Simulation summary

| Crystal | Space group | Case | Functional | Remark | Result |
|---|---|---|---|---|---|
| ordered InBr0.25Cl0.75 | Pmn21 | - | r2SCAN+rVV10 | - | layer thickness between outermost nuclei 3.74 Å; layer spacing in the crystal 6.64 Å; shortest contact between layers 3.72 Å |
| α-AgGaO2 | - | Ga_i defect | DFT-HSE06 | further charges may be stable | transition level above valence band (+3/+2) 0.25 eV; transition level below conduction band (+3/+2) 1.77 eV; transition level above valence band (+2/+1) 0.77 eV; transition level below conduction band (+2/+1) 1.25 eV; transition level above valence band (+1/0) 1.98 eV; transition level below conduction band (+1/0) 0.04 eV |
| ordered In0.75Al0.25N | Cm | N_i defect | r2SCAN with HSE06 band edges | - | unpaired electrons (charge +2) 1; unpaired electrons (charge 0) 1 |
| Sc4Ru3Al | R-3m | (0001) surface, ending in Al over Sc | DFT-r2SCAN | - | work function 3.85 eV |
| BaMoO3(SeO3) | P21/c | interstitial O | r2SCAN with HSE06 band edges | - | transition level above valence band (+2/+1) 0.69 eV; transition level below conduction band (+2/+1) 3.73 eV; transition level above valence band (+1/0) 1.23 eV; transition level below conduction band (+1/0) 3.20 eV; transition level above valence band (0/-2) 2.47 eV; transition level below conduction band (0/-2) 1.95 eV |
| Bi2 Ca2 Se5 | P-3m1 | La_Ca defect, in the growth environment that most promotes this defect | r2SCAN+rVV10 with HSE06 band edges | - | formation energy with Fermi level at valence band top (charge +1) -0.48 eV; formation energy with Fermi level at valence band top (charge 0) 0.95 eV |
| RuPSe | P21/c | (100) surface, ending in Se over Ru | DFT-r2SCAN | - | work function 4.83 eV |
| monoclinic ZrO2 | P21/c | H_i–Va_O pair | DFT-r2SCAN | - | transition level above valence band (-1/-2) 4.30 eV |
| C4 O4 Ru1 | Ibam | Va_O defect, Wyckoff 8j, x = 0.09, y = 0.4, z = 0 | DFT-HSE06 | - | transition level above valence band (0/-1) 1.23 eV; transition level below conduction band (0/-1) 1.88 eV; transition level above valence band (-1/-2) 1.80 eV; transition level below conduction band (-1/-2) 1.31 eV |
| y-Y2Si2O7 | - | As_Si defect, Wyck. 2e, frac. coords 0.71 0.25 0.13, defect's lowest-energy growth limit | r2SCAN with HSE06 band edges | - | formation energy with Fermi level at valence band top (charge +1) -2.32 eV; formation energy with Fermi level at valence band top (charge -1) 4.58 eV |
| Ba3 Bi2 Ca1 O9 | P-3m1 | (01-12) surface plane, outermost layer half a plane of O, subsurface BaBi | DFT-r2SCAN | - | tensile surface stress averaged over directions 0.1 N/m |
| monoclinic HfO2 | - | W_Hf–Sc_Hf pair | PBE0 | - | binding energy (positive if they attract) (Sc_Hf(0) + W_Hf(+2) → Sc_Hf–W_Hf(+2)) 0.17 eV; binding energy (positive if they attract) (Sc_Hf(-1) + W_Hf(+2) → Sc_Hf–W_Hf(+1)) 0.57 eV; binding energy (positive if they attract) (Sc_Hf(-1) + W_Hf(+1) → Sc_Hf–W_Hf(0)) 0.32 eV; binding energy (positive if they attract) (Sc_Hf(-1) + W_Hf(0) → Sc_Hf–W_Hf(-1)) 0.07 eV; binding energy (positive if they attract) (Sc_Hf(-1) + W_Hf(-1) → Sc_Hf–W_Hf(-2)) -0.13 eV |
| As1 U1 | Pm-3m | - | DFT-r2SCAN | - | magnetic moment 1.49 μB/atom |
| Cs1 Nd1 O2 | P63/mmc | (11-20) surface plane, outermost layer Cs1 Nd1 O2, subsurface Cs1 Nd1 O2, from the bulk band edges | DFT-r2SCAN | 4f levels left out | ionization potential 3.08 eV |
| Ba1 Cu9 Ge4 | I4/mcm | (0 0 1) surface plane, outermost layer half a plane of Ba, subsurface 2 Cu | DFT-r2SCAN | - | tensile surface stress averaged over directions 1.8 N/m |
| Cd1 Cu2 Ge1 Se2 Te2 | C2 | F_Se defect, in the growth environment that most promotes this defect | r2SCAN+rVV10 with HSE06 band edges | - | formation energy with Fermi level at valence band top (charge +1) 1.18 eV; formation energy with Fermi level at valence band top (charge -1) 1.92 eV |
| Al1 Ga1 O3 | Pna21 | Va_O defect, 4a site (0.15, 0.83, 0.82), most favorable growth conditions for the defect | r2SCAN with HSE06 band edges | further charges may be stable | formation energy with Fermi level at valence band top (charge +2) -4.39 eV; formation energy with Fermi level at valence band top (charge +1) -0.32 eV; formation energy with Fermi level at valence band top (charge 0) 3.88 eV |
| Cu1 La1 O1 S1 | P4/nmm | H_i defect | r2SCAN with HSE06 band edges | - | transition level above valence band (+1/-1) 1.51 eV; transition level below conduction band (+1/-1) 1.38 eV |
| Al4 As4 Cd1 Se1 | R3m | O_As defect, site at 0 0 0.05, multiplicity 3, Wyckoff letter a | DFT-HSE06 | - | transition level above valence band (+1/-1) 1.28 eV; transition level below conduction band (+1/-1) 0.96 eV |
| MgCuP | Pnma | Al on Mg's site, in the growth that favours it most | r2SCAN with HSE06 band edges | further charges may be stable | formation energy with Fermi level at valence band top (charge +1) 1.06 eV; formation energy with Fermi level at valence band top (charge 0) 1.55 eV |
| Bi2O2(SeO4) | Ccce | Zr on Bi's site, in equilibrium with the phases into which the crystal would decompose | r2SCAN with HSE06 band edges | - | formation energy with Fermi level at valence band top (charge +1) -0.48 eV |
| Pt2 Sc1 Sn2 V1 | Pmn21 | (0 0 1) surface plane, outermost layer half a plane of Pt, subsurface ScVSn2 and, on the other side, outermost layer half a plane of Pt, subsurface Pt | DFT-r2SCAN | - | mean surface energy 1.63 J/m²; mean tensile surface stress averaged over directions 1.0 N/m |
| diamond-cubic Ge | Fd-3m | In on Ge's site | DFT-HSE06 | shallow levels aren't counted | only stable charge -1 e |
| ordered Mg0.5Zn0.5Se | I-42d | Zn_Se defect | r2SCAN+rVV10 with HSE06 band edges | further charges may be stable | transition level above valence band (+4/+2) 0.14 eV; transition level below conduction band (+4/+2) 2.92 eV; transition level above valence band (+2/+1) 1.55 eV; transition level below conduction band (+2/+1) 1.51 eV; transition level above valence band (+1/0) 1.72 eV; transition level below conduction band (+1/0) 1.34 eV |